First-principles data

Compound & Theory & Polycrystalline shear modulus in the Voigt-Reuss-Hill approximation [GPa] & Hill Young's modulus E$_{H}$ [GPa] & Elastic stiffness constant C$_{11}$ [GPa] & Elastic stiffness constant C$_{12}$ [GPa] & Elastic stiffness constant C$_{44}$ [GPa] & Poisson's ratio (Hill) \\
\hline
half-Heusler TaFeSb & MACE-MPA-0+D3(BJ) (machine-learned potential) & 70.69 & 193.7 & 384.6 & 179.6 & 54.91 & 0.370 \\